Within DD-r2SCAN, the phosphorus–vacancy complex (P_{Si}–V_{Si}) in 4H-silicon carbide (on the hexagonal site of Si and the quasi-cubic site of Si, net spin 3 μB at charge 0 and 2 μB at charge -1, in a metastable form at charge -1) (remark: the spin is unsure; such values missed their lab check) is found to have an emission width at 0 K (electron capture at charge 0) of 0.32 eV and an emission width at 0 K (hole capture at charge -1) of 0.38 eV.